formula; system; method; remark; result
tetragonal P42/nmc HfO2 with Ba and Ta substituting 3.12% and 6.25% of the cations, respectively; stress-free, one quasi-random Hf29Ta2BaO64 cell; r2SCAN+rVV10; the tetragonal cell is distorted, and is tetragonal only on average; "Ta effective coordination number 5.7; mean bond length of tantalum atoms 1.981 Å; Hf effective coordination number 6.7; mean bond length of hafnium atoms 2.139 Å; Ba effective coordination number 7.9; mean bond length of barium atoms 2.524 Å"
polar orthorhombic (Pca21) Hf0.5Zr0.5O2 with Y on 6.25% of the cation sites and Ta on 6.25% of the cation sites; clamped to the polar phase's (001) plane at +2% biaxial strain, in its own lowest orientation, one quasi-random Hf14Zr14Y2Ta2O64 cell; r2SCAN+rVV10; -; "Ta effective coordination number 6.3; mean bond length of tantalum atoms 2.043 Å; O effective coordination number 3.3; mean bond length of oxygen atoms 2.142 Å"